First-principles data

gas-phase reaction [Mg(vinyl)2]2 → 2 Mg(vinyl)2
functional: r2SCAN-D4//PBE0-D3(BJ)
remark: not checked against measurements
heat of dissociation at 298 K: 151.3 kJ/mol

the gas-phase reaction [B(vinyl)Cl2]2 → 2 B(vinyl)Cl2
functional: ωB97M-V//PBE0-D3(BJ)
remark: not checked against measurements; the dimer is a loose pair
heat of dissociation at 298 K: 16.5 kJ/mol
reaction Gibbs energy, Δ$_r$G, at T = 298 K and p = 1 bar: -32 kJ/mol
reaction Gibbs energy, Δ$_r$G, at T = 500 K and p = 1 bar: -68 kJ/mol
reaction Gibbs energy, Δ$_r$G, at T = 700 K and p = 1 bar: -105 kJ/mol

gas-phase reaction [GeH2]2 → 2 GeH2
functional: ωB97M(2)//PBE0-D3(BJ)
remark: not checked against measurements
heat of dissociation at 298 K: 178.7 kJ/mol

gas-phase reaction Ta2I10 → 2 TaI5
functional: r2SCAN+rVV10//PBE0-D3(BJ)
remark: not checked against measurements
298 K dissociation enthalpy: 54.9 kJ/mol

gas-phase reaction [GaCl2(OAc)]2 → 2 GaCl2(OAc)
functional: CCSD(T)//PBE0-D3(BJ)
remark: not checked against measurements
heat of dissociation at 298 K: 106.9 kJ/mol

gas-phase reaction [GeBr2]2 → 2 GeBr2
functional: r2SCAN-D4//PBE0-D3(BJ)
remark: not checked against measurements
heat of dissociation at 298 K: 81.0 kJ/mol

the gas-phase reaction [Cd(OtBu)2]2 → 2 Cd(OtBu)2
functional: ωB97M-V//PBE0-D3(BJ)
remark: not checked against measurements
heat of dissociation at 298 K: 173.8 kJ/mol
reaction Gibbs energy, Δ$_r$G, at T = 298 K and p = 1 bar: 112 kJ/mol
reaction Gibbs energy, Δ$_r$G, at T = 500 K and p = 1 bar: 67 kJ/mol
reaction Gibbs energy, Δ$_r$G, at T = 700 K and p = 1 bar: 22 kJ/mol

gas-phase reaction [GaH2(OtBu)]2 → 2 GaH2(OtBu)
functional: ωB97M-V//PBE0-D3(BJ)
remark: not checked against measurements
heat of dissociation at 298 K: 199.6 kJ/mol
reaction Gibbs energy, Δ$_r$G, at T = 298 K and p = 1 bar: 137 kJ/mol
reaction Gibbs energy, Δ$_r$G, at T = 500 K and p = 1 bar: 92 kJ/mol
reaction Gibbs energy, Δ$_r$G, at T = 700 K and p = 1 bar: 48 kJ/mol

the gas-phase reaction [AlCl2(SMe)]2 → 2 AlCl2(SMe)
functional: CCSD(T)//PBE0-D3(BJ)
remark: not checked against measurements
heat of dissociation at 298 K: 200.6 kJ/mol

gas-phase reaction [MgH2]2 → 2 MgH2
functional: ωB97M-V//PBE0-D3(BJ)
remark: not checked against measurements
heat of dissociation at 298 K: 123.7 kJ/mol
reaction Gibbs energy, Δ$_r$G, at T = 298 K and p = 1 bar: 89 kJ/mol
reaction Gibbs energy, Δ$_r$G, at T = 500 K and p = 1 bar: 65 kJ/mol
reaction Gibbs energy, Δ$_r$G, at T = 700 K and p = 1 bar: 41 kJ/mol

gas-phase reaction [InCl2(NEtMe)]2 → 2 InCl2(NEtMe)
functional: ωB97M(2)//PBE0-D3(BJ)
remark: not checked against measurements
heat of dissociation at 298 K: 257.3 kJ/mol

gas-phase reaction [Y(OH)3]2 → 2 Y(OH)3
functional: PBE0-D3(BJ)
remark: not checked against measurements
heat of dissociation at 298 K: 258.0 kJ/mol
reaction entropy at a temperature of 298 K and a pressure of 1 bar: 164 J/(mol K)

gas-phase reaction [LiBr]2 → 2 LiBr
functional: PBE0-D3(BJ)
heat of dissociation at 298 K: 203.5 kJ/mol
reaction entropy at a temperature of 298 K and a pressure of 1 bar: 133 J/(mol K)

gas-phase reaction [AlH2Me]2 → 2 AlH2Me
functional: CCSD(T)//PBE0-D3(BJ)
remark: not checked against measurements
heat of dissociation at 298 K: 145.2 kJ/mol

gas-phase reaction [Mo(OH)5]2 → 2 Mo(OH)5
functional: ωB97M(2)//PBE0-D3(BJ)
remark: not checked against measurements; a ground state's spin is unsure
heat of dissociation at 298 K: 87.6 kJ/mol

the gas-phase reaction [ZnPh2]2 → 2 ZnPh2
functional: r2SCAN-D4//PBE0-D3(BJ)
remark: not checked against measurements; the dimer is a loose pair
heat of dissociation at 298 K: 54.4 kJ/mol